We ran transition-state theory on rev-vdW-DF2//r2SCAN+rVV10 (no better than guessing on published processes) on the initial uptake of (2,4-dimethylpentadienyl)(ethylcyclopentadienyl)ruthenium after the inhibitor butanal (100 Pa; a layer with a one-molecule gap in each cell wherever it stays) on bare Ru(0001) versus methylated amorphous SiO2 (a model of SiOCH), with 2.8 Si-CH3 and 1.4 OH per nm² (precursor at 10 Pa) (remark: this method missed its lab check on sticking probabilities; first steps on ideal surfaces, not a film's selectivity; one patch of a glass that a learned potential made; the limits are for a further step that takes 1 s or no time; the slab may have a lower form; this approach missed its lab check on selectivity; uptake on Ru(0001) may be too high; uptake on SiOCH may be too low) and found that its lower bound on the base-10 logarithm of the uptake rate on Ru(0001) relative to SiOCH at 150 °C is 7.9 and its upper limit of the log10 uptake-rate ratio Ru(0001)/SiOCH at 150 °C is 9.4.